{"formula": "HgI2(001)/InGaSb2(001) [zincblende (100)] stack", "xc": "r2SCAN+rVV10", "ideal work of separation [J/m2]": 0.35, "smallest cross-interface atomic separation [Å]": 3.26, "interfacial dipole [eV]": 0.22}
{"formula": "Ta2O5(110) (B-type pentoxide type) covered by Ir(111)", "xc": "r2SCAN+rVV10", "remark": "this method failed a lab check: a work of adhesion's change between two substrates", "ideal work of separation [J/m2]": 1.39, "W_adh (upper limit 2 × metal surface energy) [J/m2]": 1.39, "contact angle [°]": 121}
{"formula": "Fm-3m Co2FeSi(110) on Fm-3m Fe3Si(110)", "xc": "r2SCAN+rVV10", "ideal work of separation [J/m2]": 5.23, "smallest cross-interface atomic separation [Å]": 2.38, "junction contact potential [eV]": 0.12}
{"formula": "Cu2HgSiTe4(110)/Ag2SeO4(011) stack", "xc": "r2SCAN+rVV10", "ideal work of separation [J/m2]": 0.71, "smallest cross-interface atomic separation [Å]": 1.95, "interfacial dipole [eV]": -0.50}
{"formula": "MgF2(100)/GaP(110) stack", "xc": "r2SCAN+rVV10", "ideal work of separation [J/m2]": 0.50, "smallest cross-interface atomic separation [Å]": 1.95, "interfacial dipole [eV]": -0.53}
{"formula": "Amm2 BaTiO3(100) on Fm-3m LiH(100)", "xc": "r2SCAN+rVV10", "ideal work of separation [J/m2]": 1.54, "smallest cross-interface atomic separation [Å]": 1.95}
{"formula": "AgGaTe2(110)/AlSb(110) stack", "xc": "r2SCAN+rVV10", "work of separation W_sep [J/m2]": 1.11, "min. cross-interface atomic distance [Å]": 2.63, "interfacial dipole [eV]": -0.02}
{"formula": "P63/mmc MoSe2(0001) on P-4m2 AlInP2(112) [zincblende (110)]", "xc": "r2SCAN+rVV10", "ideal work of separation [J/m2]": 0.27, "smallest cross-interface atomic separation [Å]": 3.42, "interfacial dipole [eV]": -0.07}
{"formula": "Ti3Al(0001)/Ti2AlC(0001) stack", "xc": "r2SCAN+rVV10", "ideal work of separation [J/m2]": 4.46, "smallest cross-interface atomic separation [Å]": 2.69, "junction contact potential [eV]": -0.36}
{"formula": "Pnma Ni2Si(101) on P63/mmc MnTe(0001)", "xc": "r2SCAN+rVV10", "remark": "this method failed a lab check: work of separation", "ideal work of separation [J/m2]": 1.64}
{"formula": "InTe(111)/Co2MnSn(111) stack", "xc": "r2SCAN+rVV10", "ideal work of separation [J/m2]": 3.01, "smallest cross-interface atomic separation [Å]": 2.54, "junction contact potential [eV]": 0.84}
{"formula": "Al(111) on B2O3(01−11) (trigonal boria structure)", "xc": "r2SCAN+rVV10", "remark": "this method failed its lab check", "ideal work of separation [J/m2]": 0.23, "W_adh (upper limit 2 × metal surface energy) [J/m2]": 0.23, "contact angle [°]": 141}
{"formula": "TlInSe2(100)/SrUO4(01-12) stack", "xc": "r2SCAN+rVV10", "ideal work of separation [J/m2]": 0.40, "smallest cross-interface atomic separation [Å]": 2.50, "interfacial dipole [eV]": 0.84}
{"formula": "Fm-3m NaCl(110) on Fm-3m CeO2(110)", "xc": "r2SCAN+rVV10", "ideal work of separation [J/m2]": 0.97, "smallest cross-interface atomic separation [Å]": 2.36, "interfacial dipole [eV]": 1.86}
{"formula": "P63/m Nb3Te4(11-20) on P63/mmc Sc2O2S(0001)", "xc": "r2SCAN+rVV10", "remark": "this method failed a lab check: work of separation", "ideal work of separation [J/m2]": 0.46}
{"formula": "Pnma CuSbS2(001) on I4mm Pb2ZrTiO6(110) [perovskite (100)]", "xc": "r2SCAN+rVV10", "ideal work of separation [J/m2]": 0.73, "smallest cross-interface atomic separation [Å]": 2.11, "interfacial dipole [eV]": 0.49}
{"formula": "NbAu2(10-11)/ZnSb2O6(100) stack", "xc": "r2SCAN+rVV10", "remark": "this method failed a lab check: work of separation", "ideal work of separation [J/m2]": 2.75}
{"formula": "PtCoO2(0001)/AlN(11-20) stack", "xc": "r2SCAN+rVV10", "remark": "this method failed a lab check: work of separation", "ideal work of separation [J/m2]": 4.34}
{"formula": "Sb2Te3(0001)/SrS(100) stack", "xc": "r2SCAN+rVV10", "ideal work of separation [J/m2]": 0.32, "smallest cross-interface atomic separation [Å]": 3.53, "interfacial dipole [eV]": 0.36}
{"formula": "I4/mcm Ta5Ge3(110) on Fm-3m ZrO2(110)", "xc": "r2SCAN+rVV10", "remark": "this method failed a lab check: work of separation", "ideal work of separation [J/m2]": 2.64}
{"formula": "TiGe2(111)/Ca2Sn(100) stack", "xc": "r2SCAN+rVV10", "remark": "this method failed a lab check: work of separation", "ideal work of separation [J/m2]": 1.32}
{"formula": "SrCO3(101)/Zr3GeO8(001) stack", "xc": "r2SCAN+rVV10", "ideal work of separation [J/m2]": 0.91, "smallest cross-interface atomic separation [Å]": 2.40, "interfacial dipole [eV]": -1.50}
{"formula": "I41/amd TiO2(112) on P21/c La2Si2O7(011)", "xc": "r2SCAN+rVV10", "ideal work of separation [J/m2]": 0.49, "smallest cross-interface atomic separation [Å]": 2.54, "interfacial dipole [eV]": 1.46}
{"formula": "ZrSi2(010)/Be2C(111) stack", "xc": "r2SCAN+rVV10", "remark": "this method failed a lab check: work of separation", "ideal work of separation [J/m2]": 2.03}